Calculations on a neutral vacancy on the Y sublattice (4-fold site) in IrRuY₄ (C2/c) (24-atom supercell, referenced to the pure elements) with r2SCAN+SOC (remark: doubtful: it includes the strain energy of another functional's geometry) yield an E_f of 2.28 eV.

Calculations on a neutral Ti vacancy in TiIrSi (P31m) (27-atom cell, from the pure elements) with rev-vdW-DF2 (remark: doubtful: it includes the strain energy of another functional's geometry) yield an E_f of 2.87 eV.

Calculations on a neutral Te vacancy (site 2 of 5) in Pd4Te5S3 (P3m1) (36-atom cell, from the pure elements) with HSE06 (remark: doubtful: it includes the strain energy of another functional's geometry) yield an E_f of 0.08 eV.

With PBEsol, we obtain for a neutral vacancy on the Mg sublattice in Pt₉RuMg₂ (P4/mmm) (24-atom supercell, referenced to the pure elements) an E_f of 3.33 eV.

With vdW-DF2, we obtain for a neutral vacancy on the Pd sublattice in PdMoHf₂ (Fm3̄m) (32-atom supercell, referenced to the pure elements) (remark: doubtful: it includes the strain energy of another functional's geometry) an E_f of 2.24 eV.

Calculations on a neutral S vacancy (site 1 of 5) in W3Mo2S5Se5 (Cm) (30-atom cell, from the pure elements) with LDA (remark: doubtful: it includes the strain energy of another functional's geometry) yield an E_f of 3.53 eV.

Calculations on a neutral vacancy on the Zn sublattice in BiZn₂Au₁₀ (P1̄) (26-atom supercell, referenced to the pure elements) with r2SCAN yield an E_f of 0.81 eV.

Calculations on a neutral vacancy on the W sublattice (site 3 of 3) in W₃Si₅C₈ (Cm) (32-atom supercell, referenced to the pure elements) with optPBE-vdW (remark: doubtful: it includes the strain energy of another functional's geometry) yield an E_f of 0.86 eV.

With SevenNet-0 (machine-learned potential), we obtain for a neutral vacancy on the Na sublattice (site 1 of 2) in ScNa₂KI₆ (R3) (30-atom supercell, referenced to the pure elements) an E_f of 1.94 eV.

Calculations on neutral interstitial F in WCuBa₂O₆ (I4/mmm) (30-atom supercell, referenced to the pure elements) with r2SCAN+D3(BJ)-ATM (remark: doubtful: it includes the strain energy of another functional's geometry) yield an E_f of -0.13 eV.

Calculations on a neutral Al-on-Mo antisite in Mo2Zn9Al3 (P-3m1) (42-atom cell, from the pure elements) with PET-OMat-S (machine-learned potential) yield an E_f of 2.12 eV.

Calculations on neutral antisite Al on the Ti sublattice (site 3 of 5) in Al₂NbTi₅C₄ (P3m1) (48-atom supercell, referenced to the pure elements) with PBEsol yield an E_f of 1.81 eV.

With PBEsol, we obtain for a neutral vacancy on the Ga sublattice (site 1 of 2) in Al₆Ga₃Zn₂ (R3̄m) (44-atom supercell, referenced to the pure elements) an E_f of 0.48 eV.

With HSE06, we obtain for a neutral vacancy on the Te sublattice (site 2 of 4) in ordered Sn₀.₄Ge₀.₆Se₀.₂Te₀.₈ (Cm) (30-atom supercell, referenced to the pure elements) (remark: doubtful: it includes the strain energy of another functional's geometry) an E_f of 2.38 eV.

With PBEsol, we obtain for a neutral vacancy on the La sublattice in Rh₉La₂Sr (R3̄m) (36-atom supercell, referenced to the pure elements) an E_f of 4.64 eV.

With LDA, we obtain for neutral antisite Se on the Te sublattice in ordered ZnS₀.₅Se₀.₂₅Te₀.₂₅ (P4̄m2) (32-atom supercell, referenced to the pure elements) (remark: doubtful: it includes the strain energy of another functional's geometry) an E_f of -0.45 eV.

With PET-OMAD-S (machine-learned potential), we obtain for a neutral Mg vacancy in Mg2LaSi2 (I4/mmm) (25-atom cell, from the pure elements) an E_f of 0.95 eV.

Calculations on a neutral Se vacancy (site 6 of 7) in MgZn6Se7 (R3m) (42-atom cell, from the pure elements) with HSE06 (remark: doubtful: it includes the strain energy of another functional's geometry) yield an E_f of 3.75 eV.

With r2SCAN+SOC, we obtain for the neutral Mg self-interstitial in InSc₂Mg (Pmmm) (32-atom supercell, referenced to the pure elements) (remark: doubtful: it includes the strain energy of another functional's geometry) an E_f of 2.87 eV.

Calculations on the neutral C self-interstitial in SnSi₆C₇ (R3) (28-atom supercell, referenced to the pure elements) with MACE-MPA-0 (machine-learned potential) yield an E_f of 3.84 eV.

Calculations on neutral antisite Nb on the W sublattice (next to 2 Nb, 2 Ta and 4 W) in ordered Ta₀.₆Nb₀.₄W (P2/m) (40-atom supercell, referenced to the pure elements) with r2SCAN+SOC (remark: doubtful: it includes the strain energy of another functional's geometry) yield an E_f of 0.15 eV.

Calculations on a neutral vacancy on the Au sublattice in Zn₂AuCaGe (I4mm) (25-atom supercell, referenced to the pure elements) with PBEsol yield an E_f of 1.68 eV.

Calculations on neutral interstitial N in Bi₃In₃Zr₁₀ (P6̄2m) (32-atom supercell, referenced to the pure elements) with r2SCAN yield an E_f of -3.92 eV.

Calculations on a neutral vacancy on the Si sublattice (site 1 of 3) in ordered WGe₀.₅Si₁.₅ (P2₁/m) (24-atom supercell, referenced to the pure elements) with r2SCAN+SOC (remark: doubtful: it includes the strain energy of another functional's geometry) yield an E_f of 2.23 eV.

With MACE-MPA-0 (machine-learned potential), we obtain for a neutral vacancy on the Ge sublattice (site 3 of 8) in Sn₃Ge₄ (Cm) (supercell size: 42 atoms, chemical potential limit: Ge-rich) an E_f of 0.97 eV.

Calculations on a neutral vacancy on the Al sublattice (next to 6 Al, 3 Co, 3 Ir and 2 Pt) in Al₅PtCo₂Ir₂ (C2/m) (30-atom supercell, referenced to the pure elements) with HSE06 (remark: doubtful: it includes the strain energy of another functional's geometry) yield an E_f of 2.80 eV.

Calculations on a neutral vacancy on the Se sublattice (site 7 of 7) in ordered In₀.₆₂₅Ga₀.₃₇₅Te₀.₁₂₅Se₀.₈₇₅ (P3m1) (48-atom supercell, referenced to the pure elements) with rVV10 yield an E_f of 2.69 eV.

With PBEsol, we obtain for a neutral vacancy on the Ni sublattice (site 2 of 3) in Ni₅Pt₂Fe (Cmmm) (32-atom supercell, referenced to the pure elements) an E_f of 1.63 eV.

Calculations on the neutral S self-interstitial in Sc₃AsS₂ (Immm) (30-atom supercell, referenced to the pure elements) with HSE06 (remark: doubtful: it includes the strain energy of another functional's geometry) yield an E_f of 2.46 eV.

Calculations on a neutral Rb vacancy in Rb2Zn2OS2 (C2/m) (28-atom cell, from the pure elements) with LDA (remark: doubtful: it includes the strain energy of another functional's geometry) yield an E_f of 4.03 eV.

Calculations on a neutral K vacancy in K2LiAlH6 (Fm-3m) (40-atom cell, from the pure elements) with mBEEF (remark: doubtful: the cell isn't fully relaxed) yield an E_f of 3.41 eV.

With r2SCAN, we obtain for neutral antisite Te on the In sublattice (next to 6 Te) in HgIn₂Te₂ (P1̄) (30-atom supercell, referenced to the pure elements) an E_f of 1.35 eV.